- a-SiO2 slab with 4.1 surface OH per nm², reaction [C4H10O2Si]H* + RuO4 → [C4H10O2Si]ORuO2(OH)* at a full inhibitor layer of butyltrihydroxysilane (bound by Si(nBu)(OH)3 + H* → SiC4H11O2* + H2O; 2.8 per nm²), less one molecule per cell,, at a gas pressure of 10 Pa, in a 1.45 nm² simulation cell: transition-state theory on rev-vdW-DF2//r²SCAN+rVV10 (remark: not checked against measurements; an unconfirmed saddle; one patch of a glass that a learned potential made; the slab has a lower form; with estimated vibrations) Arrhenius activation energy of the reaction from the adsorbed state at 250 °C 0.99 eV, decadic logarithm of the rate coefficient in s⁻¹ for reaction out of the adsorbed state at 250 °C 2.0, decadic logarithm of the reverse reaction rate constant, k in s⁻¹, at 250 °C -3.4, log10 of the reactive uptake coefficient at 250 °C -9.4
- bare TiN(100), reaction RuO4 → RuO3* + O* at a full inhibitor layer of acetylacetone (enol) (bound by Hacac → C5H7O2* + ½ H2; 3.4 per nm²), 1.78 nm² cell, gas at 10 Pa: transition-state theory on optB88-vdW//r²SCAN+rVV10 (remark: not checked against measurements; each molecule is taken to wait as the bound ion; from a constrained structure, not a true saddle; its electronic state is in doubt; the adsorbed precursor is ionized, so this holds only at about one per cell; the rate leaves out the wait in a deeper state, so may be far too fast; the top may be a constrained point on the way into the layer; with estimated vibrations) Arrhenius activation energy of the reaction from the adsorbed state at 250 °C 1.06 eV, decadic logarithm of the rate coefficient in s⁻¹ for reaction out of the adsorbed state at 250 °C 1.8
- clean (0001) surface of ruthenium, reaction butanal → C4H7O* + H* (by C-H scission), at a gas pressure of 10 Pa, in a 1.01 nm² simulation cell: transition-state theory on optB88-vdW//r²SCAN+rVV10 (remark: r2SCAN+rVV10 missed its lab check on sticking probabilities) Arrhenius activation energy of the reaction from the adsorbed state at 250 °C 0.11 eV, decadic logarithm of the rate coefficient in s⁻¹ for reaction out of the adsorbed state at 250 °C 11.9, decadic logarithm of the reverse reaction rate constant, k in s⁻¹, at 250 °C 6.9, log10 of the reactive uptake coefficient at 250 °C 0.0
- bare W(110), reaction Si(nBu)(OH)3 → C4H11O3Si* + H* (by O-H scission; Si(nBu)(OH)3 = butyltrihydroxysilane), 1.13 nm² cell, gas at 10 Pa: transition-state theory on optB88-vdW//r²SCAN+rVV10 (remark: r2SCAN+rVV10 missed its lab check on sticking probabilities; the adsorbed molecule has a nearly broken bond; with estimated vibrations) Arrhenius activation energy of the reaction from the adsorbed state at 250 °C 0.47 eV, decadic logarithm of the rate coefficient in s⁻¹ for reaction out of the adsorbed state at 250 °C 8.9
- clean C54-TiSi2(001) surface, reaction Ru(chd)(CO)3 → C9H7O3Ru* + H* (by C-H scission; Ru(chd)(CO)3 = tricarbonyl(1,3-cyclohexadiene)ruthenium), at a gas pressure of 10 Pa, in a 1.57 nm² simulation cell: transition-state theory on optB88-vdW//r²SCAN+rVV10 (remark: r2SCAN+rVV10 missed its lab check on sticking probabilities; includes a rearrangement of the surface; the adsorbed molecule has a nearly broken bond; the slab has a lower form; with estimated vibrations) Arrhenius activation energy of the reaction from the adsorbed state at 250 °C 0.83 eV, decadic logarithm of the rate coefficient in s⁻¹ for reaction out of the adsorbed state at 250 °C 4.9
- NH2/NH-terminated amorphous Si3N4 (4.3 NH2/nm², 4.3 NH/nm²), reaction [C2H3O2]* + WCl5 → Cl* + [C2H3O2]WCl4 at a full inhibitor layer of acetic acid (bound by AcOH + NH2* → C2H3O2* + NH3; 4.3 per nm²), at a gas pressure of 10 Pa, in a 1.16 nm² simulation cell: transition-state theory on rev-vdW-DF2//r²SCAN+rVV10 (remark: not checked against measurements; its edge-sharing tetrahedra may be unusually reactive; one patch of a glass that a learned potential made; the slab has a lower form; with estimated vibrations) Arrhenius activation energy of the reaction from the adsorbed state at 400 °C 1.28 eV, decadic logarithm of the rate coefficient in s⁻¹ for reaction out of the adsorbed state at 400 °C 3.6, log10 of the reactive uptake coefficient at 400 °C -7.8
- a-Ta2O5 slab with 4.7 surface OH per nm², reaction O-H* + MoO2Cl2 → O-MoO2Cl* + HCl at a full inhibitor layer of trimethoxy(propyl)silane (bound by Si(nPr)(OMe)3 + H* → SiC5H13O2* + CH4O; 1.6 per nm²), less one molecule per cell,, at a gas pressure of 10 Pa, in a 1.27 nm² simulation cell: transition-state theory on HSE06-D3(BJ)//r²SCAN+rVV10 (remark: not checked against measurements; an unconfirmed saddle; one patch of a glass that a learned potential made; the slab has a lower form; with estimated vibrations) Arrhenius activation energy of the reaction from the adsorbed state at 400 °C 0.76 eV, decadic logarithm of the rate coefficient in s⁻¹ for reaction out of the adsorbed state at 400 °C 7.5, log10 of the reactive uptake coefficient at 400 °C -0.9
- a-Al2O3 slab with 7.2 surface OH per nm², reaction [C6H5S]* + MoO2Cl2 → Cl* + [C6H5S]MoO2Cl at a full inhibitor layer of benzenethiol (bound by PhSH + OH* → C6H5S* + H2O; 2.7 per nm²), less one molecule per cell,, at a gas pressure of 10 Pa, in a 1.11 nm² simulation cell: transition-state theory on r²SCAN+rVV10 (remark: not checked against measurements; from a constrained structure, not a true saddle; one patch of a glass that a learned potential made; the slab has a lower form; the true top may be higher; with estimated vibrations) Arrhenius activation energy of the reaction from the adsorbed state at 400 °C 0.76 eV, log10 A (s⁻¹), reaction from the adsorbed state, 400 °C 13.2, decadic logarithm of the rate coefficient in s⁻¹ for reaction out of the adsorbed state at 400 °C 7.5, decadic logarithm of the reverse reaction rate constant, k in s⁻¹, at 400 °C 9.4, log10 of the reactive uptake coefficient at 400 °C -0.9
- clean (111) surface of copper, reaction RuO4 → RuO3* + O* at a full inhibitor layer of trichloro(propyl)silane (bound by Si(nPr)Cl3 → SiC3H7Cl2* + Cl*; 2.0 per nm²), less one molecule per cell,, at a gas pressure of 10 Pa, in a 1.48 nm² simulation cell: transition-state theory on rev-vdW-DF2//r²SCAN+rVV10 (remark: not checked against measurements; its electronic state is in doubt; the inhibitors move aside, over an unknown barrier; with estimated vibrations) Arrhenius activation energy of the reaction from the adsorbed state at 250 °C 0.75 eV, decadic logarithm of the rate coefficient in s⁻¹ for reaction out of the adsorbed state at 250 °C 5.9, decadic logarithm of the reverse reaction rate constant, k in s⁻¹, at 250 °C 10.6, log10 of the forward turnover frequency in s⁻¹ at 250 °C, neglecting the reverse reaction 4.2
- disordered RuO2 layer on Ru(0001), with 3.8 OH per nm² (a model of ruthenium's native oxide), reaction O-H* + Hf(NMe2)4 → O-Hf(NMe2)3* + HNMe2 (Hf(NMe2)4 = tetrakis(dimethylamido)hafnium) at a full inhibitor layer of (dimethylamino)trimethylsilane (bound by SiMe3(NMe2) + H* → SiC3H9* + C2H7N; 2.5 per nm²), less one molecule per cell,, at a gas pressure of 10 Pa, in a 1.57 nm² simulation cell: transition-state theory on rev-vdW-DF2//r²SCAN+rVV10 (remark: not checked against measurements; from a constrained structure, not a true saddle; its electronic state is in doubt; one patch of a glass that a learned potential made; the top may be a constrained point on the way into the layer; with estimated vibrations) Arrhenius activation energy of the reaction from the adsorbed state at 250 °C 0.59 eV, decadic logarithm of the rate coefficient in s⁻¹ for reaction out of the adsorbed state at 250 °C 6.3, decadic logarithm of the reverse reaction rate constant, k in s⁻¹, at 250 °C -3.3, log10 of the reactive uptake coefficient at 250 °C -5.7
- a-HfO2 slab with 6.7 surface OH per nm², reaction O-H* + HfCp(NMe2)3 → O-Hf(C5H5)(NMe2)2* + HNMe2 (HfCp(NMe2)3 = (cyclopentadienyl)tris(dimethylamido)hafnium) at a full inhibitor layer of benzenethiol (bound by PhSH + OH* → C6H5S* + H2O; 4.2 per nm²), less one molecule per cell,, at a gas pressure of 10 Pa, in a 1.19 nm² simulation cell: transition-state theory on r²SCAN+rVV10 (remark: not checked against measurements; a surface atom is drawn up, over an unknown barrier; from a constrained structure, not a true saddle; one patch of a glass that a learned potential made; the true top may be higher; with estimated vibrations) Arrhenius activation energy of the reaction from the adsorbed state at 250 °C 0.87 eV, log10 A (s⁻¹), reaction from the adsorbed state, 250 °C 8.1, decadic logarithm of the rate coefficient in s⁻¹ for reaction out of the adsorbed state at 250 °C -0.3, decadic logarithm of the reverse reaction rate constant, k in s⁻¹, at 250 °C 6.7, log10 of the reactive uptake coefficient at 250 °C -11.8
- Cu2O(100) slab with 5.6 bridge-bonded OH per nm² (native Cu oxide model), reaction O-H* + AlMe2(OiPr) → O-AlMe2* + iPrOH (AlMe2(OiPr) = isopropoxodimethylaluminium), at a gas pressure of 10 Pa, in a 1.43 nm² simulation cell: transition-state theory on HSE06-D3(BJ)//r²SCAN+rVV10 (remark: r2SCAN+rVV10 missed its lab check on sticking probabilities; includes a rearrangement of the surface) Arrhenius activation energy of the reaction from the adsorbed state at 250 °C 0.39 eV, decadic logarithm of the rate coefficient in s⁻¹ for reaction out of the adsorbed state at 250 °C 9.7